DFT results

With r²SCAN, we obtain for As$_{2}$BaFe$_{4}$P$_{2}$Sr (Amm2) a mean distance from Ba to its 22 nearest neighbours of 3.592 Å.